- CdZnS₂ in P3m1, no. 156, point defect Vac_S (q = 0) (next to 1 Cd and 3 Zn), 36-atom cell, chemical potentials of the pure elements: PET-OMat-S (machine-learned potential) formation energy E_f 3.01 eV
- Ni₂GaSb in Pmn2₁, no. 31, (100) surface plane, film thickness 7.3 Å: GGA-PBEsol work function φ 4.60 eV
- Sc₃AlN₄ in C2/m, no. 12, point defect Ti_Sc (site 1 of 2), x_Ti = 16.7%: r²SCAN a 10.22 angstrom, b lattice parameter 3.079 angstrom, lattice parameter c 5.359 angstrom, mean dopant–neighbour distance over the 6 closest atoms 2.137 angstrom, volumetric strain based on volume per atom -2.953 %
- Ba₂TiTaO₆ in P4/mmm, no. 123: GGA-PBEsol volume 13.1 A^3/atom
- MgZnO₂ in C2/m, no. 12, (010) surface plane, film thickness 4.5 Å: HSEsol ionization potential 5.26 eV
- YTiSi in P4/nmm, no. 129: GGA-PBE magnetic moment per atom 0.04 μ_B/atom
- pseudobrookite ferric titanate, (001) surface plane, film thickness 5.1 Å: GGA-PBE (remark: not the ground state) E_surf 0.56 J m⁻²
- HfZrS₂Te₂, nanosheet: r²SCAN (remark: doubtful) ionization potential 4.74 eV
- Ca₂Ti₂MnO₈ in C2/m, no. 12, point defect Fᵢ (q = 0), 26-atom cell, chemical potentials of the pure elements: GGA-PBEsol formation energy E_f -0.56 eV
- Ta₃Pb₃SeS₅ in P31m, no. 157: PET-OMat-S (machine-learned potential) bulk modulus 62 GPa
- ScCu₂AlO₄ in C2/m, no. 12: GGA-PBEsol θ_D from elastic constants 518.8 K
- Hf₅CP₂N₂ in Cm, no. 8: LAK (remark: doubtful: it includes the strain energy of another functional's geometry) heat of formation -1.24 eV/atom
- Ba₆SiGeO₁₀ in I4̄2m, no. 121: rigid-ion Morse (force field) volume 17.3 A^3/atom
- ScInAlN3 in P3m1, neutral N vacancy (next to 3 In and 3 Sc), 24-atom cell, from the pure elements: GGA-PBE formation energy E_f 2.49 eV
- hexagonal germanium dioxide, (0001) surface plane, film thickness 7.5 Å: GGA-PBE ionization potential 8.13 eV
- ScGe2SbTe5 in P3m1, neutral Sb-on-Ge antisite (site 2 of 2), 36-atom cell, from the pure elements: rev-vdW-DF2 formation energy E_f 0.71 eV
- Ag2Al3, (001) film, about 10 Å thick (on the ordered crystal's own axes): GGA-PBE (remark: doubtful) near-Fermi-level density of states (DOS, window half-width ≈ 0.2 eV) 0.406 states/eV per atom
- K₂PtC₂ in P3̄m1, no. 164: r²SCAN heat of formation -0.23 eV/atom
- Sc2In3AlN6 in Pm, Pb substituting for In (site 2 of 3), 1 in 6: r²SCAN (remark: doubtful: the moment doesn't fit the electron count, so bands are partly filled on this k-mesh) net μ_spin per cell 0.816 μB, largest on-site spin moment 0.167 μB
- Sb₄SeSTe₄, nanosheet: revPBE (remark: doubtful) electron affinity (EA) 4.59 eV
- Zr2Ti2S5Se3, sheet: GGA-PBEsol heat of formation -1.34 eV/atom
- InGaAs2 in Cm, (010) surface, 10.4 Å film: GGA-PBEsol nearest-neighbor distance averaged over all atoms 2.500 angstrom, vertical distance between the film's topmost and bottommost nuclei 8.960 angstrom, minimum interatomic distance 2.434 angstrom
- BaAl₄ in I4/mmm, no. 139, (100) surface plane, film thickness 11.3 Å: PBEsol+D3(BJ) (remark: doubtful: it includes the strain energy of another functional's geometry) E_surf 1.20 J m⁻²
- WIrO6 in P4/mmm, neutral O vacancy (next to 2 Ir), 32-atom cell, from the pure elements: GGA-PBEsol (remark: doubtful: it includes the strain energy of another functional's geometry) formation energy E_f 2.88 eV
- w-boron arsenide: GGA-PBEsol a 3.361 angstrom, lattice parameter c 5.565 angstrom
- Cu, (111) film, about 10 Å thick, with Ag for the outermost Cu: PW91 near-Fermi-level density of states (DOS, window half-width ≈ 0.2 eV) 0.291 states/eV per atom
- Ga₂AlAs₂Sb in I4̄m2, no. 119, (100) surface plane, film thickness 8.4 Å: PET-OMAD-S (machine-learned potential) E_surf 0.61 J m⁻²
- Ge₂Si₃ in P1̄, no. 2, point defect As_Ge (next to 2 Ge and 2 Si), sublattice concentration 1/16: GGA-PBEsol computed occupied-unoccupied gap 0.000 eV
- PbSn₄Se₅ in I4/mmm, no. 139, point defect As_Se (next to 4 Pb and 2 Sn), x_As = 4%: GGA-PBE a 4.313 angstrom, lattice parameter c 30.23 angstrom, mean dopant–neighbour distance over the 6 closest atoms 2.950 angstrom, volumetric strain based on volume per atom -0.112 %
- zirconium nitride, slab model of the (101̄0) surface, ≈8 Å thick, Zr → Nb substitution at the outermost Zr sites: GGA-PBE nearest-neighbor distance averaged over all atoms 2.213 angstrom, geometric thickness (center to center of the outermost atoms) 6.685 angstrom, nearest-neighbour separation between a substitutional atom and the host film 2.153 angstrom
- beta-GaSe in P63/mmc, sheet, 2 layers: PBE+D3(BJ) ionization potential 5.47 eV [expt.: GaSe (phase not stated): ionisation energy 5.4 eV]
- MgTa2O6 in P42/mnm, (100) surface, 7.2 Å film: GGA-PBE E_surf 1.03 J m⁻²